DFT results

## ZrHfO₄ (Pc, no. 7), Al_Hf–Y_Hf, polar orthorhombic phase, Hf and Zr in alternate (001) planes, charge -2, atom: Y with 7 O at 2.16 to 2.45 Å, part of the defect
PBEsol ΔSCF on r2SCAN geometries results
remark: such values missed their lab check, which had only other elements
Y 3d core-level shift with respect to Y_Hf in the -1 charge state: -0.05 eV

## CaF2 (Fm-3m), O on F's site next to Y on Ca's site, charge 0, atom: Y with 1 O at 2.09 Å and 7 F at 2.31 to 2.46 Å, part of the defect
HSE06 ΔSCF on r2SCAN geometries results
remark: such values missed their lab check, which had only other elements
Y 3d core-level shift with respect to Y_Ca in the +1 charge state: -1.71 eV